Formula & Symmetry & Case & Method & Result \\
\hline
ordered Sr0.5Ca0.5O2 & C2/m, monoclinic & - & HSE06 & E_form -1.93 eV atom⁻¹ \\
Nb4Mn4Ni4Al3Ga & P-43m, cubic & - & r2SCAN & volume 13.2 Å^3/atom \\
Ca3PBrCl2 & P4/mmm, tetragonal & - & PBEsol & conduction-band effective mass 0.38 m_0 \\
AgCu2PSe4 & I-42m, tetragonal & (100) surface plane, film thickness 14.3 Å & HSE06 & theoretical Eg (direct) 1.810 eV \\